Simulation summary

KAcSn2O6 (I-42m) | r2SCAN+rVV10 | formation energy: -2.4 eV per atom
BrCl (P-1) | r2SCAN+rVV10 | formation energy: 0.0 eV per atom
BaSrZr2O3N2 (P4mm) | DFT (r2SCAN) | formation energy: -2.7 eV per atom
F4MgSn (No. 186) | DFT-PBE | formation energy: -2.8 eV per atom
aluminum tungstate (No. 146) | DFT (r2SCAN) | formation energy: -2.6 eV per atom
AlB4Mg (No. 191) | DFT-PBE | formation energy: -0.1 eV per atom
cubic thallous iodide | DFT-PBE | formation energy: -0.6 eV per atom [measured: TlI (α): formation enthalpy -29.56 kcal/mol, or -0.6409 eV/atom (298 K)]
vanadium(III) fluoride (No. 221) | DFT (r2SCAN) | formation energy: -3.2 eV per atom [measured: VF3 (R-3c): formation enthalpy -319 kcal/mol (298 K)]
K3LiO4Si (No. 5) | DFT (r2SCAN) | formation energy: -2.3 eV per atom
Hf3Ir3Ta2 (No. 193) | DFT-PBE | formation energy: -0.7 eV per atom
ordered CsMg0.5Hg0.5F3 (No. 225) | PBE0 | formation energy: -2.7 eV per atom
BaTe3Zr (No. 63) | r2SCAN+rVV10 | formation energy: -1.5 eV per atom